compound & space group & functional & bulk modulus [GPa] \\
\hline
CaLa$_{2}$GeN & P4/mmm & HSE06 & 73 \\